Crystal, Space group, System, Method, "Migration barrier for Na by vacancies, by a learned potential [eV]"
Zn2NaRbP2, Pmma, "ion: Na, by: vacancy", the learned potential PET-MAD (on structures that it relaxed and DFT didn't), 0.46